Computed values

## Sc-Zr-Ni compound Sc2ZrNi2 [P4/mbm]
r2SCAN results
permittivity at 633 nm (ε1): -0.54
permittivity at 633 nm (ε2): 21

## calcium platinum copper silicide (Ca2Pt3CuSi4) [P-4m2]
r2SCAN results
permittivity at 633 nm (ε1): -11
permittivity at 633 nm (ε2): 12

## Zr-Ir compound ZrIr3 [P63/mmc]
r2SCAN results
permittivity at 633 nm (ε1): 9.0
permittivity at 633 nm (ε2): 27

## Mn-Sn compound Mn2Sn [P63/mmc]
r2SCAN results
permittivity at 633 nm (ε1): -3.0
permittivity at 633 nm (ε2): 19

## strontium platinum gallium germanide (Sr2Pt3GaGe4) [P-4m2]
r2SCAN results
permittivity at 633 nm (ε1): -4.4
permittivity at 633 nm (ε2): 17

## barium palladium tin silicide (Ba2Pd6SnSi) [C2/m]
r2SCAN results
permittivity at 633 nm (ε1): 1.5
permittivity at 633 nm (ε2): 18

## calcium indium nitride (Ca2InN) [R-3m]
r2SCAN results
permittivity at 633 nm (ε1): -3.8
permittivity at 633 nm (ε2): 3.9

## CuTe2Se2 [C2/c]
r2SCAN+rVV10 results
permittivity at 633 nm (ε1): 5.9
permittivity at 633 nm (ε2): 11

## Zr-Ni-Zn compound Zr3Ni2Zn3 [P-62m]
r2SCAN results
permittivity at 633 nm (ε1): -1.7
permittivity at 633 nm (ε2): 22

## Y3Ga7Al2 [Cmmm]
r2SCAN results
permittivity at 633 nm (ε1): -2.7
permittivity at 633 nm (ε2): 29

## ruthenium chromium antimonide (Ru2CrSb) [Fm-3m]
r2SCAN results
permittivity at 633 nm (ε1): 19
permittivity at 633 nm (ε2): 27

## V-Mo-Ru compound V4MoRu [P4/mmm]
r2SCAN results
permittivity at 633 nm (ε1): 3.5
permittivity at 633 nm (ε2): 34